Computed values

| Formula | Symmetry | Case | Theory | Remark | Result |
|---|---|---|---|---|---|
| amorphous oxide of Ga and Zn in the atomic ratio 1:2 | - | Zn atom (neighbours O at 2.05, 2.06, 2.09 and 2.12 Å; H at 1.64 Å; nearest metal Ga at 2.81 Å; 1.64 Å from the defect) at interstitial H (charge -1; as H on metal; nearest metals Zn at 1.6 Å, Zn at 1.8 Å, Ga at 2.8 Å, Ga at 2.9 Å and Ga at 3.1 Å) | LAK ΔSCF on r2SCAN geometries | not checked against measurements; a learned potential made the glass; usually not the lowest form at this charge; without the cell's charged background, about 0.2 eV higher per unit of positive charge | Zn 2p XPS binding energy shift vs. the mean over Zn atoms in the defect-free film -0.28 eV |
| initially clean Ru(0001) after adsorption of 15.9 F atoms per nm² | - | 0.76 nm² surface cell | r2SCAN+rVV10 | - | average net charge from Bader analysis per added F atom in the fcc hollow position, coordinated by 3 Ru -0.60 e; average distance between an added F atom in an fcc hollow and its 3 bonded Ru neighbors 2.189 Å |
| reaction Sc(Me-amd)* → Sc* + Me-amd* on Sc/Si-terminated ScSi(010) (axes c < a < b) | - | Me-amd: N,N'-dimethylacetamidinate | harmonic transition-state theory on rev-vdW-DF2 | this method missed its lab check on barriers; the program warned about an electronic state | log10 of the forward rate coefficient in s⁻¹ at 200 °C -2.2; log10 of the forward rate coefficient in s⁻¹ at 300 °C 0.5; log10 of the forward rate coefficient in s⁻¹ at 400 °C 2.3; common logarithm of the rate constant of the back reaction in s⁻¹ per site, at 300 °C and unit coverages 8.5 |
| aqueous cleavage of the Ti-N bond of Ti(NH2)3-NHTi(NH2)3 (a cluster model of a nitrogen-rich nitride of Ti) by H2O2 (keeping its O-O bond) | - | 3 additional explicit water molecules, 1 M etchant, pathway in which the metal first binds the incoming group | ωB97M-V/SMD//B3LYP-D4 | this method missed its lab check; includes the metal's uptake of water; the metal may hold too few waters; forms with a further bridge, which can be much lower, were left out | E_elec(PC) rel. to isolated reactants -574.5 kJ mol⁻¹ |
| diamond cubic silicon | Fd3̄m, #227 | Zn_Si–In_Si center, charge 0, spin 1/2, about Cs symmetry, nucleus: Si with 4 Si at 2.35 to 2.36 Å, 3.78 Å from the atom with the most spin, mean of 2 alike | hybrid DFT (HSE06) | the cell is far too small for this state | Voronoi atomic spin population ρ 0.013 electrons; local p-channel spin population (PAW-sphere projection) 0.006 electrons |
| organosilicate glass (SiCOH) with two methyl groups to three Si (modelled as Si27C18O45H54) | - | one CO molecule, at one cell's bottleneck, centred 1.86 Å from the nearest atom of the undisturbed glass, closest contact O to H 2.24 Å | rev-vdW-DF2 on r2SCAN+rVV10 geometries | not checked against measurements; the glass is a bond-switching model | permeation barrier (highest point on the lowest-barrier path through the glass, relative to the free gas) 0.55 eV; Ea for diffusion (highest transition state on the easiest route through the glass vs. the most stable site) 0.71 eV |
| the gas-phase ion-pair formation e⁻ + Rh(acac)(C2H4)2 → Rh(acac)(C2H4)⁻ + C2H4⁺ + e⁻ | - | acac: acetylacetonato | PBE0-D3(BJ)//ωB97X-D3(BJ) | not checked against measurements | thermodynamic threshold (T = 0 K) 10.96 eV |
| reaction RhO(cod)* → Rh(cod)* + O* on Rh(211) | - | cod: 1,5-cyclooctadiene | rev-vdW-DF2 | this method puts whole depositions too far uphill | reaction energy relative to isolated adsorbed species, without coadsorbate interactions -0.41 eV |